Calculated properties

1. FeCr3Hf2 (space group C2/m, no. 12): r²SCAN elastic constant (C15) -7.1 GPa, elastic constant (C25) -9.9 GPa
2. CaLa2Au (space group Cmcm): r²SCAN field gradient Vzz (Au) -13.6 ×10²¹ V/m², field gradient's asymmetry (Au) 0.58, quadrupole coupling size (Au) 180 MHz, highest NQR line (Au) 94.7 MHz
3. Ba3AsN (space group C2/m, no. 12), conduction electrons: HSE06 + spin-orbit coupling Seebeck coefficient at 900 K (doping 1e+18 per cm³) -658 μV/K, Seebeck coefficient at 900 K (doping 1e+19 per cm³) -461 μV/K, Seebeck coefficient at 900 K (doping 1e+20 per cm³) -272 μV/K, Seebeck coefficient at 900 K (doping 1e+21 per cm³) -123 μV/K
4. ZnBa3ON2 (space group P4/mmm, no. 123): HSE06 + spin-orbit coupling undoped Seebeck coefficient (a, 600 K) 147 μV/K
5. Zn3IrNi2Zr3 (space group P-62m, no. 189): r²SCAN field gradient Vzz (Ir) 23.8 ×10²¹ V/m², field gradient's asymmetry (Ir) 0.00, quadrupole coupling size (Ir) 469 MHz, highest NQR line (Ir) 234 MHz
6. 2D heterostructure antimonene/BiClTe: r2SCAN+rVV10 with HSE06 band edges (remark: this method failed a lab check: barrier for holes) hole barrier from the lower sheet into the upper -0.989 eV
7. ThCr4Al8 (space group I4/mmm): r2SCAN + spin-orbit coupling magnetic anisotropy constant 1.07 MJ/m³, magnetic anisotropy energy 0.36 meV per magnetic atom
8. PtS2 monolayer supported on Sb(01-12): r2SCAN+rVV10 spacing 3.088 Å
9. Fe3MnP2 (space group Pmc21, no. 26): r2SCAN + spin-orbit coupling magnetic anisotropy constant 0.066 MJ/m³, magnetic anisotropy energy 0.0070 meV per magnetic atom
10. ZnIrB (space group P21/m, no. 11): r²SCAN field gradient Vzz (Ir) -22.9 ×10²¹ V/m², field gradient's asymmetry (Ir) 0.79, quadrupole coupling size (Ir) 452 MHz, highest NQR line (Ir) 249 MHz
11. Ga2Pd2La (space group P4/nmm, no. 129), neutral La-site vacancy, La-rich limit: r²SCAN unrelaxed formation energy 4.11 eV
12. EuK2SiSe5 (space group P21/c, no. 14): r2SCAN+U Curie Weiss temperature -0.31 K
13. IrCo2O6 (space group P42/mnm, no. 136): r²SCAN slowest magnon speed 9.9 km/s
14. Sr2BaO3 (space group Immm, no. 71), Cl-on-O substitution, lattice site 4j, frac. coords. 0.5 0 0.18, grown under conditions where the defect forms most readily: r2SCAN with HSE06 band edges (remark: further charges may be stable) formation energy with Fermi level at valence band top (charge +1) -1.88 eV
15. Bi2Se3 monolayer supported on AuIn2(111): r2SCAN+rVV10 with HSE06 band edges (remark: this method failed a lab check: a barrier's change between two contacts, against spectra) electron barrier -0.964 eV
16. C10H10AuCl5N2 (space group Ibam): r2SCAN+rVV10 quadrupole coupling size (Au) 24.0 MHz, highest NQR line (Au) 12.4 MHz